Relaxed structures from a DFT study of interstitial O near the interface of orthorhombic Hf0.5Zr0.5O2(100) on amorphous SiO2

They can include metastable forms and reference structures, such as a clean host or a free molecule. Learned potentials proposed many of the starting structures, and made any amorphous part.

A periodic cell (Hf25O175Si37Zr25, charge +1, net moment 1 μB), relaxed in HSE06:
262
Lattice="11.3069 0 0 0.0483 11.343 0 0 0 25.8547" pbc="T T T"
O 9.69 7.976 0.015
O 11.203 10.251 0.056
O 6.745 1.057 0.18
O 2.88 5.995 0.165
O 4.957 7.644 0.236
O 9.314 1.876 0.285
O 0.342 6.77 0.322
O 7.27 8.841 0.259
O 4.905 4.127 0.411
O 2.454 10.915 0.38
Zr 9.117 4.113 0.944
Hf 1.094 4.96 0.937
Zr 2.42 1.825 0.951
Hf 3.56 9.281 1.044
Zr 11.295 8.584 1.197
Zr 4.649 5.835 1.291
Zr 6.834 10.682 1.279
Hf 10.465 0.594 1.436
Hf 5.92 2.773 1.361
Hf 8.23 7.391 1.398
O 4.246 1.613 1.792
O 10.91 3.707 1.847
O 8.793 10.741 1.759
O 6.59 6.202 1.875
O 1.859 8.456 1.891
O 7.692 3.324 2.433
O 2.019 3.405 2.441
O 5.322 10.093 2.41
O 0.929 1.09 2.468
O 8.889 5.606 2.587
O 9.906 7.927 2.561
O 6.483 1.02 2.749
O 3.217 5.588 2.662
O 4.157 7.921 2.659
O 11.033 10.225 2.693
O 0.711 6.15 2.94
O 5.299 4.037 3.007
O 7.489 8.689 2.963
O 3.015 10.75 3.044
O 9.797 1.624 3.11
Zr 4.595 0.511 3.609
Zr 0.259 2.847 3.607
Zr 7.059 5.115 3.641
Zr 2.421 7.326 3.604
Zr 9.267 9.694 3.714
Hf 7.956 1.81 4.015
Hf 3.432 4.077 4.008
Hf 10.307 6.299 4.007
Hf 5.651 8.593 3.954
Hf 1.257 10.881 3.982
O 3.51 1.991 4.471
O 10.349 4.244 4.527
O 5.841 6.538 4.478
O 1.264 8.798 4.511
O 8.113 11.104 4.54
O 0.518 1.286 5.045
O 5.074 10.346 5.029
O 7.311 3.561 5.062
O 2.762 5.817 5.118
O 9.579 8.094 5.053
O 1.684 3.554 5.226
O 8.476 5.827 5.217
O 6.2 1.297 5.338
O 3.959 8.079 5.262
O 10.717 10.38 5.273
O 4.699 4.268 5.706
O 0.187 6.536 5.714
O 6.976 8.828 5.671
O 2.478 11.096 5.724
O 9.181 2.027 5.761
Zr 2.307 1.804 6.268
Zr 9.113 4.085 6.28
Zr 4.586 6.343 6.264
Zr 0.08 8.632 6.256
Zr 6.862 10.89 6.274
Hf 10.377 0.634 6.61
Hf 5.877 2.89 6.644
Hf 1.371 5.143 6.638
Hf 8.126 7.428 6.576
Hf 3.658 9.678 6.595
O 6.433 6.247 7.115
O 1.927 8.578 7.134
O 4.143 1.764 7.178
O 10.947 3.987 7.176
O 8.677 10.857 7.202
O 0.838 1.143 7.627
O 9.886 7.977 7.64
O 7.639 3.44 7.724
O 3.151 5.667 7.683
O 5.409 10.247 7.652
O 8.78 5.699 7.834
O 11.044 10.223 7.818
O 1.987 3.409 7.921
O 4.277 7.99 7.865
O 6.538 1.164 7.969
O 0.76 6.289 8.327
O 7.52 8.586 8.329
O 9.781 1.753 8.43
O 5.26 3.977 8.408
O 3.082 10.829 8.364
Zr 4.738 0.671 8.901
Zr 0.176 2.919 8.926
Zr 6.952 5.227 8.899
Zr 2.5 7.442 8.861
Zr 9.221 9.745 8.874
Hf 1.238 10.822 9.126
Hf 10.211 6.437 9.163
Hf 7.938 1.937 9.343
Hf 3.431 4.067 9.31
Hf 5.706 8.706 9.271
O 5.722 6.632 9.682
O 1.233 8.787 9.659
O 10.339 4.389 9.818
O 3.525 1.982 9.937
O 8.311 11.275 10.068
O 0.568 1.214 10.161
O 2.736 5.841 10.238
O 9.589 8.17 10.229
O 5.156 10.497 10.241
O 10.747 10.372 10.327
O 7.332 3.709 10.415
O 8.421 5.982 10.394
O 3.895 8.214 10.543
O 6.164 1.497 10.582
O 1.614 3.55 10.603
O 4.657 4.313 11.027
O 11.318 6.58 10.999
O 7.011 8.998 10.962
O 9.24 2.246 11.085
O 2.29 10.9 11.115
Zr 4.462 6.415 11.431
Zr 0.094 8.659 11.431
Hf 10.283 0.575 11.516
Zr 2.243 1.606 11.496
Zr 9.062 4.306 11.49
Zr 6.619 11.018 11.583
Hf 1.24 5.283 11.834
Hf 8.212 7.558 11.833
Hf 5.915 3.1 12.113
O 6.381 6.354 12.15
O 1.776 8.294 12.292
Hf 3.339 9.504 12.283
O 10.888 3.996 12.507
O 0.396 1.532 12.643
O 8.401 0.451 12.657
O 2.99 5.876 12.802
O 9.866 8.225 12.876
O 10.745 10.452 12.907
O 3.461 1.107 12.976
O 8.791 5.819 12.985
O 5.109 10.448 13.037
O 6.036 1.298 13.093
O 7.499 3.81 13.219
O 4.631 7.748 13.167
O 8.103 10.645 13.156
O 1.936 3.376 13.27
Si 0.344 2.935 13.442
O 7.295 8.234 13.547
O 4.576 3.513 13.581
Si 6.102 7.205 13.576
O 0.794 5.879 13.75
Si 4.756 0.548 13.778
Si 10.268 9.34 14.016
O 2.72 9.929 14.14
Si 7.84 5.156 14.151
Si 2.264 6.183 14.299
Si 3.207 3.593 14.392
O 6.487 5.984 14.608
O 0.309 8.855 14.729
O 11.079 2.704 14.877
O 2.502 7.514 15.146
Si 1.87 9.007 15.141
O 2.92 4.977 15.16
O 9.19 9.574 15.19
O 4.746 0.705 15.397
O 2.888 2.428 15.469
O 8.717 4.999 15.488
O 0.342 0.302 15.987
Si 11.065 1.782 16.206
Si 4.105 1.867 16.372
O 5.076 3.167 16.548
O 9.57 7.338 16.482
O 9.505 1.616 16.577
Si 9.24 8.915 16.681
O 1.79 9.583 16.666
Si 9.423 5.756 16.752
O 10.807 4.987 17.079
Si 0.556 10.506 17.156
O 0.552 2.622 17.328
O 7.499 3.069 17.354
O 10.481 9.672 17.411
O 7.819 9.107 17.475
Si 6.041 3.58 17.781
O 3.663 1.417 17.866
Si 8.704 2.159 17.87
Si 11.09 3.79 18.147
O 8.623 5.564 18.122
O 6.096 5.151 18.187
O 0.869 11.329 18.513
O 8.115 0.903 18.675
O 9.743 3.071 18.722
Si 7.094 8.89 18.938
Si 7.342 5.796 19.042
O 5.553 2.728 19.058
O 5.478 9.027 19.195
Si 4.237 1.84 19.345
O 0.672 4.299 19.362
O 7.335 7.362 19.356
O 1.273 6.871 19.691
O 7.79 9.952 19.937
Si 8.464 0.046 19.995
Si 0.329 10.924 19.984
O 4.672 0.514 20.128
O 0.578 9.35 20.053
O 10.082 11.207 20.117
O 3.29 2.656 20.391
O 7.478 5.029 20.448
Si 1.168 5.413 20.386
O 3.091 8.683 20.406
Si 1.554 8.206 20.566
Si 4.692 8.766 20.612
O 2.639 5.087 20.931
O 1.004 0.402 21.151
O 5.085 4.337 21.236
O 8.008 0.898 21.263
Si 3.57 3.892 21.436
O 5.2 7.426 21.367
Si 4.681 0.144 21.709
Si 6.588 4.595 21.722
O 0.193 5.503 21.68
O 5.051 9.919 21.694
O 1.067 7.927 22.09
O 7.221 3.239 22.301
O 3.27 0.411 22.392
Si 7.245 1.642 22.435
O 5.758 1.027 22.525
Si 1.697 0.625 22.574
Si 0.457 6.613 22.833
O 6.508 5.755 22.852
Si 5.477 7.004 22.904
O 3.354 3.648 23.029
O 1.386 2.098 23.169
O 4.105 6.665 23.672
O 10.407 6.762 23.692
O 1.237 10.895 23.689
O 8.083 1.366 23.799
O 6.182 8.206 23.757
O 1.62 6.214 23.866
Si 2.497 2.829 24.133
Si 2.837 6.931 24.669
O 3.305 1.729 24.981
O 2.676 8.458 25.173
Si 7.935 1.889 25.29
Si 10.195 6.436 25.277
Si 5.892 8.669 25.255
Si 1.146 11.084 25.271
O 1.864 3.564 25.493
O 10.683 4.789 25.532
O 5.221 10.092 25.645
O 7.45 3.391 25.653
O 0.595 1.205 25.798
O 8.649 5.89 25.832

A periodic cell (Hf25O175Si37Zr25), relaxed in HSE06:
262
Lattice="11.3069 0 0 0.0483 11.343 0 0 0 25.8547" pbc="T T T"
O 9.697 7.98 0.024
O 11.208 10.249 0.059
O 6.749 1.063 0.182
O 2.891 5.997 0.161
O 4.964 7.644 0.24
O 9.318 1.885 0.285
O 0.356 6.781 0.322
O 7.276 8.846 0.26
O 4.908 4.135 0.411
O 2.458 10.919 0.382
Zr 2.416 1.831 0.964
Zr 9.12 4.123 0.959
Hf 1.102 4.974 0.961
Hf 3.566 9.29 1.06
Zr 11.299 8.589 1.212
Zr 4.652 5.838 1.306
Zr 6.837 10.688 1.289
Hf 10.465 0.601 1.444
Hf 5.918 2.782 1.37
Hf 8.231 7.396 1.408
O 4.244 1.62 1.793
O 8.794 10.749 1.758
O 10.915 3.713 1.85
O 6.595 6.206 1.877
O 1.865 8.46 1.891
O 7.691 3.329 2.437
O 2.018 3.406 2.449
O 5.32 10.094 2.412
O 0.932 1.093 2.466
O 8.891 5.612 2.592
O 9.906 7.933 2.569
O 3.202 5.588 2.659
O 4.159 7.919 2.664
O 11.032 10.232 2.697
O 6.478 1.024 2.752
O 0.707 6.158 2.936
O 5.295 4.054 3.004
O 7.488 8.699 2.961
O 3.017 10.753 3.041
O 9.795 1.632 3.106
Zr 4.595 0.515 3.622
Zr 0.258 2.851 3.622
Zr 2.425 7.331 3.62
Zr 7.061 5.122 3.657
Zr 9.269 9.699 3.729
Hf 7.953 1.817 4.025
Hf 3.431 4.083 4.022
Hf 10.308 6.305 4.021
Hf 5.653 8.598 3.968
Hf 1.26 10.885 3.99
O 3.517 1.998 4.474
O 10.354 4.252 4.526
O 5.84 6.544 4.477
O 1.262 8.801 4.507
O 8.112 11.11 4.539
O 0.518 1.289 5.037
O 5.074 10.352 5.035
O 7.305 3.567 5.061
O 2.76 5.822 5.12
O 9.577 8.1 5.059
O 1.688 3.555 5.235
O 8.48 5.831 5.223
O 6.201 1.301 5.343
O 3.957 8.087 5.266
O 10.723 10.381 5.273
O 9.183 2.036 5.747
O 4.697 4.274 5.71
O 0.194 6.542 5.714
O 6.975 8.834 5.67
O 2.485 11.101 5.721
Zr 2.31 1.807 6.289
Zr 9.114 4.09 6.299
Zr 4.578 6.352 6.283
Zr 0.083 8.637 6.27
Zr 6.86 10.898 6.293
Hf 10.372 0.642 6.613
Hf 8.124 7.437 6.593
Hf 3.659 9.688 6.617
Hf 5.865 2.892 6.662
Hf 1.364 5.141 6.659
O 6.429 6.253 7.112
O 1.928 8.589 7.133
O 4.136 1.769 7.197
O 10.947 3.996 7.174
O 8.678 10.858 7.193
O 0.837 1.14 7.608
O 9.893 7.981 7.643
O 7.631 3.453 7.718
O 3.149 5.667 7.687
O 5.412 10.252 7.664
O 8.778 5.71 7.84
O 11.038 10.228 7.819
O 1.978 3.406 7.943
O 4.273 7.992 7.863
O 6.53 1.173 7.974
O 0.762 6.301 8.325
O 7.524 8.589 8.325
O 9.778 1.773 8.387
O 5.25 3.975 8.418
O 3.087 10.838 8.378
Zr 6.944 5.24 8.911
Zr 2.505 7.444 8.873
Zr 9.232 9.749 8.886
Zr 4.754 0.666 8.954
Zr 0.165 2.894 8.957
Hf 1.228 10.827 9.14
Hf 10.216 6.449 9.177
Hf 7.944 1.954 9.347
Hf 3.424 4.051 9.343
Hf 5.71 8.718 9.296
O 1.225 8.778 9.647
O 5.7 6.624 9.676
O 10.344 4.406 9.809
O 3.537 1.976 9.998
O 8.327 11.315 10.024
O 0.594 1.207 10.129
O 2.733 5.841 10.247
O 9.599 8.177 10.237
O 10.731 10.371 10.338
O 5.208 10.512 10.269
O 7.323 3.728 10.408
O 8.421 5.997 10.396
O 3.903 8.228 10.544
O 6.215 1.496 10.606
O 1.606 3.545 10.623
O 6.981 8.937 10.947
O 9.272 2.27 11.028
O 4.662 4.326 11.034
O 11.328 6.577 11.001
O 2.272 10.857 11.102
Zr 4.457 6.425 11.439
Zr 0.133 8.68 11.442
Zr 2.172 1.559 11.511
Zr 9.061 4.303 11.471
Hf 10.045 0.451 11.619
Zr 6.723 10.994 11.669
Hf 1.231 5.279 11.845
Hf 8.235 7.575 11.85
Hf 5.903 3.081 12.098
O 6.38 6.363 12.147
O 1.826 8.26 12.284
Hf 3.346 9.521 12.314
O 10.867 4.011 12.516
O 8.553 10.436 12.48
O 0.281 1.508 12.604
O 8.376 0.495 12.818
O 3 5.835 12.819
O 9.928 8.181 12.883
O 11.007 10.366 12.937
O 3.392 0.956 12.992
O 8.778 5.812 12.98
O 5.975 1.298 13.09
O 5.17 10.402 13.084
O 7.477 3.798 13.216
O 4.626 7.738 13.18
O 1.89 3.298 13.27
Si 0.281 2.893 13.415
O 4.515 3.439 13.552
Si 6.104 7.206 13.572
O 7.298 8.236 13.562
Si 4.736 0.505 13.782
O 0.8 5.867 13.763
Si 10.342 9.312 14
Si 7.823 5.146 14.134
O 2.725 9.865 14.185
Si 2.274 6.144 14.313
Si 3.16 3.532 14.379
O 6.475 5.977 14.603
O 0.308 8.76 14.816
O 11.04 2.688 14.869
O 9.215 9.618 15.123
O 2.895 4.912 15.164
O 2.523 7.455 15.195
Si 1.875 8.945 15.185
O 4.737 0.672 15.406
O 2.861 2.377 15.476
O 8.706 4.994 15.475
O 0.36 0.304 15.992
Si 11.06 1.777 16.201
Si 4.093 1.837 16.366
O 9.517 7.364 16.444
O 5.062 3.143 16.531
O 9.508 1.589 16.603
Si 9.22 8.953 16.616
Si 9.406 5.779 16.719
O 1.789 9.562 16.7
O 10.799 5.026 17.061
Si 0.55 10.499 17.151
O 0.539 2.647 17.312
O 7.49 3.065 17.337
O 7.797 9.155 17.42
O 10.456 9.686 17.388
Si 6.029 3.575 17.752
O 3.661 1.406 17.873
Si 8.701 2.17 17.869
Si 11.08 3.822 18.121
O 6.081 5.152 18.143
O 8.613 5.574 18.094
O 0.854 11.329 18.512
O 8.103 0.937 18.704
O 9.733 3.105 18.706
Si 7.083 8.916 18.886
O 5.542 2.748 19.048
Si 7.321 5.809 18.995
O 5.471 9.064 19.185
Si 4.236 1.849 19.342
O 0.658 4.332 19.343
O 7.303 7.379 19.281
O 1.29 6.891 19.695
O 7.8 9.949 19.901
Si 8.459 0.049 19.998
Si 0.323 10.934 19.986
O 4.688 0.534 20.136
O 0.576 9.361 20.064
O 10.077 11.22 20.126
O 3.285 2.658 20.391
O 7.45 5.062 20.413
Si 1.164 5.43 20.379
O 3.098 8.711 20.419
Si 1.563 8.224 20.574
Si 4.703 8.794 20.61
O 2.63 5.086 20.926
O 0.998 0.413 21.154
O 5.075 4.344 21.236
O 7.988 0.859 21.287
Si 3.56 3.893 21.438
O 5.213 7.452 21.361
Si 4.684 0.166 21.716
Si 6.584 4.61 21.695
O 0.191 5.524 21.674
O 5.069 9.943 21.696
O 1.073 7.941 22.096
O 7.235 3.25 22.25
O 3.264 0.417 22.385
Si 7.24 1.657 22.435
O 5.744 1.063 22.538
Si 1.692 0.634 22.578
O 6.514 5.765 22.831
Si 0.464 6.624 22.838
Si 5.484 7.017 22.899
O 3.345 3.653 23.031
O 1.381 2.107 23.172
O 4.111 6.673 23.662
O 10.416 6.769 23.698
O 1.237 10.902 23.692
O 8.078 1.401 23.799
O 6.188 8.211 23.761
O 1.633 6.221 23.86
Si 2.492 2.835 24.144
Si 2.848 6.938 24.671
O 3.299 1.731 24.982
O 2.691 8.465 25.171
Si 7.935 1.903 25.3
Si 10.204 6.442 25.287
Si 5.896 8.672 25.263
Si 1.149 11.087 25.278
O 1.864 3.571 25.503
O 10.691 4.8 25.545
O 5.225 10.095 25.648
O 7.45 3.403 25.661
O 0.595 1.208 25.799
O 8.655 5.896 25.835

A periodic cell (Hf25O175Si37Zr25), relaxed in HSE06:
262
Lattice="11.3069 0 0 0.0483 11.343 0 0 0 25.8547" pbc="T T T"
O 9.689 7.976 0.014
O 11.209 10.243 0.043
O 6.749 1.058 0.17
O 2.88 6 0.151
O 4.951 7.648 0.235
O 9.318 1.883 0.284
O 0.347 6.775 0.312
O 7.267 8.842 0.257
O 4.903 4.132 0.398
O 2.455 10.924 0.382
Zr 9.119 4.116 0.95
Zr 2.412 1.825 0.956
Hf 1.096 4.97 0.955
Hf 3.56 9.3 1.077
Zr 11.297 8.584 1.197
Zr 4.647 5.837 1.291
Zr 6.838 10.686 1.281
Hf 10.466 0.592 1.431
Hf 5.913 2.778 1.355
Hf 8.227 7.389 1.399
O 8.795 10.739 1.744
O 4.243 1.61 1.78
O 10.914 3.705 1.839
O 6.588 6.2 1.866
O 1.859 8.453 1.891
O 7.688 3.319 2.421
O 2.016 3.397 2.441
O 5.325 10.081 2.406
O 0.934 1.081 2.451
O 3.201 5.577 2.646
O 8.886 5.605 2.583
O 9.908 7.921 2.557
O 6.475 1.016 2.737
O 4.154 7.91 2.662
O 11.031 10.221 2.684
O 0.706 6.144 2.926
O 5.294 4.04 2.992
O 7.491 8.684 2.956
O 3.021 10.733 3.016
O 9.796 1.623 3.092
Zr 4.598 0.503 3.611
Zr 0.257 2.841 3.61
Zr 7.058 5.11 3.645
Zr 2.421 7.317 3.613
Zr 9.27 9.685 3.718
Hf 7.953 1.806 4.009
Hf 3.43 4.071 4.008
Hf 10.307 6.293 4.011
Hf 5.654 8.582 3.959
Hf 1.262 10.871 3.974
O 3.519 1.985 4.457
O 10.351 4.24 4.509
O 5.841 6.53 4.469
O 1.268 8.79 4.503
O 8.111 11.098 4.519
O 0.52 1.272 5.014
O 7.304 3.552 5.042
O 9.578 8.085 5.048
O 5.073 10.336 5.02
O 2.761 5.808 5.109
O 1.69 3.542 5.223
O 8.481 5.815 5.216
O 6.199 1.285 5.327
O 3.958 8.071 5.262
O 10.726 10.364 5.258
O 9.186 2.024 5.725
O 4.695 4.26 5.697
O 0.2 6.53 5.701
O 6.977 8.819 5.655
O 2.492 11.088 5.698
Zr 2.313 1.793 6.273
Zr 9.116 4.071 6.286
Zr 4.577 6.336 6.276
Zr 0.082 8.623 6.261
Zr 6.859 10.881 6.276
Hf 10.371 0.627 6.591
Hf 5.859 2.874 6.646
Hf 1.37 5.129 6.648
Hf 8.122 7.42 6.582
Hf 3.656 9.675 6.603
O 10.955 3.984 7.145
O 6.425 6.244 7.105
O 1.926 8.58 7.133
O 4.133 1.752 7.185
O 8.678 10.844 7.165
O 0.834 1.124 7.573
O 9.894 7.956 7.629
O 5.408 10.236 7.641
O 7.628 3.431 7.688
O 3.149 5.662 7.682
O 8.772 5.691 7.837
O 11.031 10.214 7.811
O 1.992 3.393 7.934
O 4.275 7.979 7.862
O 6.518 1.158 7.964
O 0.765 6.287 8.318
O 7.523 8.58 8.303
O 9.781 1.763 8.358
O 5.248 3.969 8.396
O 3.078 10.828 8.36
Zr 4.747 0.64 8.947
Zr 0.181 2.872 8.927
Zr 6.94 5.216 8.899
Zr 2.505 7.435 8.87
Zr 9.223 9.74 8.869
Hf 1.226 10.81 9.131
Hf 10.22 6.43 9.159
Hf 7.948 1.925 9.315
Hf 5.707 8.712 9.275
Hf 3.436 4.034 9.35
O 1.204 8.758 9.648
O 5.74 6.63 9.7
O 10.366 4.382 9.769
O 3.565 1.969 10.014
O 8.315 11.278 9.963
O 0.665 1.214 10.078
O 2.742 5.827 10.244
O 9.594 8.161 10.226
O 5.179 10.478 10.234
O 10.721 10.379 10.348
O 7.334 3.707 10.352
O 8.429 5.971 10.401
O 3.892 8.209 10.533
O 6.221 1.462 10.624
O 1.629 3.54 10.624
O 7.035 8.959 10.917
O 9.274 2.222 10.989
O 4.714 4.335 11.015
O 11.311 6.551 11.002
O 2.253 10.839 11.091
Zr 9.098 4.268 11.435
Zr 4.461 6.42 11.437
Zr 0.111 8.662 11.435
Zr 2.168 1.544 11.502
Hf 9.966 0.414 11.636
Zr 6.72 10.966 11.69
Hf 1.244 5.269 11.832
Hf 8.213 7.549 11.81
Hf 5.927 3.028 12.088
O 6.358 6.39 12.221
O 1.8 8.25 12.282
Hf 3.32 9.524 12.325
O 10.885 4.003 12.479
O 0.24 1.476 12.59
O 8.427 11.203 12.587
O 3.01 5.834 12.817
O 7.894 3.179 12.915
O 9.872 8.118 12.891
O 10.903 10.29 12.921
O 3.38 0.893 12.989
O 8.651 5.698 13.013
O 5.995 1.255 13.101
O 5.152 10.378 13.093
O 4.589 7.798 13.163
O 1.867 3.256 13.265
Si 0.258 2.868 13.389
O 4.451 3.357 13.479
O 7.279 8.381 13.458
Si 6.084 7.352 13.571
Si 4.734 0.486 13.785
O 0.806 5.842 13.757
O 7.075 3.882 13.88
Si 10.303 9.238 14.014
O 2.68 9.847 14.193
Si 7.79 5.351 14.343
Si 2.277 6.123 14.309
Si 3.142 3.493 14.358
O 6.493 6.27 14.743
O 11.014 2.708 14.849
O 0.281 8.712 14.819
O 2.909 4.883 15.14
O 9.179 9.564 15.132
O 2.507 7.431 15.204
Si 1.846 8.917 15.192
O 4.749 0.673 15.409
O 2.873 2.366 15.489
O 8.732 5.195 15.616
O 0.414 0.344 15.971
Si 11.08 1.802 16.182
Si 4.12 1.846 16.369
O 5.093 3.152 16.536
O 9.538 1.583 16.603
O 9.607 7.452 16.644
Si 9.217 9.025 16.673
O 1.752 9.549 16.702
Si 9.485 5.873 16.882
O 10.863 5.073 17.139
Si 0.567 10.555 17.146
O 0.565 2.676 17.284
O 7.532 3.082 17.333
O 7.78 9.211 17.448
O 10.429 9.832 17.39
Si 6.069 3.584 17.754
O 3.696 1.416 17.878
Si 8.731 2.17 17.866
Si 11.12 3.818 18.147
O 6.149 5.161 18.15
O 8.702 5.597 18.247
O 0.838 0.028 18.511
O 8.117 0.94 18.694
O 9.771 3.091 18.707
Si 7.068 8.947 18.911
O 5.576 2.764 19.052
Si 7.347 5.83 19.053
O 5.456 9.083 19.199
Si 4.267 1.865 19.346
O 7.295 7.408 19.289
O 0.702 4.281 19.383
O 1.276 6.872 19.688
O 7.786 9.976 19.931
Si 8.47 0.066 19.999
O 0.584 9.361 20.006
Si 0.336 10.939 19.97
O 4.72 0.552 20.143
O 10.088 11.218 20.115
O 3.304 2.675 20.383
Si 1.177 5.418 20.393
O 3.085 8.688 20.422
O 7.449 5.099 20.477
Si 1.543 8.217 20.554
Si 4.686 8.792 20.62
O 2.649 5.106 20.942
O 1.009 0.395 21.153
O 8.018 0.908 21.274
O 5.084 4.343 21.253
Si 3.568 3.9 21.444
O 5.217 7.454 21.364
Si 4.694 0.174 21.72
Si 6.58 4.619 21.743
O 0.194 5.513 21.679
O 5.038 9.943 21.706
O 1.023 7.953 22.07
O 7.233 3.26 22.293
O 3.276 0.455 22.379
Si 7.258 1.663 22.443
O 5.772 1.046 22.546
Si 1.7 0.637 22.575
Si 0.444 6.633 22.829
O 6.49 5.771 22.878
Si 5.47 7.032 22.91
O 3.342 3.653 23.033
O 1.373 2.109 23.165
O 4.09 6.7 23.659
O 10.395 6.763 23.688
O 1.257 10.898 23.684
O 8.101 1.388 23.798
O 6.176 8.231 23.759
O 1.618 6.251 23.851
Si 2.484 2.833 24.14
Si 2.831 6.957 24.674
O 3.293 1.726 24.973
O 2.671 8.479 25.182
Si 7.939 1.897 25.295
Si 10.194 6.436 25.278
Si 5.884 8.678 25.265
Si 1.152 11.082 25.269
O 1.859 3.569 25.497
O 10.686 4.795 25.534
O 7.449 3.397 25.648
O 5.217 10.102 25.652
O 0.591 1.203 25.784
O 8.648 5.889 25.827
